Simulation summary

transition-state theory on rev-vdW-DF2//r²SCAN+rVV10 run on bare Ru(0001), reaction RuO4 → RuO3* + O* at a full inhibitor layer of octylphosphonic acid (bound by OctPO3H2 → PC8H18O3* + ½ H2; 5.7 per nm²), 1.57 nm² cell, gas at 10 Pa (remark: not checked against measurements; from a constrained structure, not a true saddle; its electronic state is in doubt; the final products' energy is unknown; the top may be a constrained point on the way into the layer; with estimated vibrations) finished: log10(net TOF / s⁻¹) at 150 °C, without competing reactions = -27.4, log10(net TOF / s⁻¹) at 250 °C, without competing reactions = -22.0, log10(net TOF / s⁻¹) at 350 °C, without competing reactions = -18.4
transition-state theory on rev-vdW-DF2//r²SCAN+rVV10 run on amorphous SiO2 film surface with an areal OH density of 4.1/nm², reaction Ru(tmm)(CO)3 → Ru(tmm)(CO)2* + CO (Ru(tmm)(CO)3 = tricarbonyl(trimethylenemethane)ruthenium) at a full inhibitor layer of phenylphosphonic acid (bound by PhPO3H2 + OH* → PC6H6O3* + H2O; 3.4 per nm²), less one molecule per cell,, A = 1.45 nm², P = 10 Pa (remark: not checked against measurements; a higher saddle may lie on the way; an upper limit; assumes that the by-product leaves freely; from a constrained structure, not a true saddle; one patch of a glass that a learned potential made; the constraint may raise the top; the final products' energy is unknown; the slab has a lower form; with estimated vibrations) finished: log10(net TOF / s⁻¹) at 150 °C, without competing reactions = -35.3, log10(net TOF / s⁻¹) at 250 °C, without competing reactions = -28.9, log10(net TOF / s⁻¹) at 350 °C, without competing reactions = -24.5
transition-state theory on r²SCAN+rVV10 run on bare Cu(111) surface, reaction Co(CO)3(NO) → Co(CO)3* + NO* at a full inhibitor layer of butanethiol (bound by BuSH → C4H9S* + ½ H2; 6.1 per nm²), less one molecule per cell,, A = 1.48 nm², P = 10 Pa (remark: not checked against measurements; a higher saddle may lie on the way; no saddle was found; the product can fall back, so it assumes a further step that takes 1 s; the products lie above the transition state; with estimated vibrations) finished: log10(net TOF / s⁻¹) at 150 °C, without competing reactions = -22.9, log10(net TOF / s⁻¹) at 250 °C, without competing reactions = -21.0, log10(net TOF / s⁻¹) at 350 °C, without competing reactions = -19.7
transition-state theory on optB88-vdW//r²SCAN+rVV10 run on amorphous HfO2 with 6.7 OH per nm², reaction O-[C6H12BO2]* + Hf(NMe2)4 → O-Hf(NMe2)3* + [C6H12BO2]NMe2 (Hf(NMe2)4 = tetrakis(dimethylamido)hafnium) at a full inhibitor layer of pinacolborane (bound by HBpin + H* → BC6H12O2* + H2; 3.3 per nm²), less one molecule per cell,, 1.19 nm² cell, gas at 10 Pa (remark: not checked against measurements; from a constrained structure, not a true saddle; one patch of a glass that a learned potential made; the true top may be higher; with estimated vibrations) finished: log10(net TOF / s⁻¹) at 150 °C, without competing reactions = -12.8, log10(net TOF / s⁻¹) at 250 °C, without competing reactions = -11.8, log10(net TOF / s⁻¹) at 350 °C, without competing reactions = -11.1
transition-state theory on optB88-vdW//r²SCAN+rVV10 run on pristine TiN(100), reaction Mo(CO)6 → Mo(CO)5* + CO* at a full inhibitor layer of CF3COOH (bound by CF3COOH → C2O2F3* + ½ H2; 5.6 per nm²), A = 1.78 nm², P = 10 Pa (remark: not checked against measurements; a surface atom is drawn up, over an unknown barrier; from a constrained structure, not a true saddle; the final products' energy is unknown; with estimated vibrations) finished: log10(net TOF / s⁻¹) at 150 °C, without competing reactions = -52.5, log10(net TOF / s⁻¹) at 250 °C, without competing reactions = -42.8, log10(net TOF / s⁻¹) at 350 °C, without competing reactions = -36.2
transition-state theory on optB88-vdW//r²SCAN+rVV10 run on bare W(110) surface, reaction [C4H9S]* + Ru(EtCp)2 → EtCp* + [C4H9S]Ru(EtCp) (Ru(EtCp)2 = bis(ethylcyclopentadienyl)ruthenium) at a full inhibitor layer of butanethiol (bound by BuSH → C4H9S* + ½ H2; 6.1 per nm²), A = 1.48 nm², P = 10 Pa (remark: not checked against measurements; an inhibitor lifts off the surface, over an unknown barrier; from a constrained structure, not a true saddle; its electronic state is in doubt; the final products' energy is unknown; with estimated vibrations) finished: log10(net TOF / s⁻¹) at 150 °C, without competing reactions = -89.3, log10(net TOF / s⁻¹) at 250 °C, without competing reactions = -72.6, log10(net TOF / s⁻¹) at 350 °C, without competing reactions = -61.2